{"formula": "VAsSiO", "sg": "Pmma, No. 51", "xc": "MS-B86bl", "total magnetic moment per atom [μB/atom]": 0.42}
{"formula": "Cr2AlN", "sg": "P6_3/mmc, No. 194", "xc": "AM05", "total magnetic moment per atom [μB/atom]": 0.63}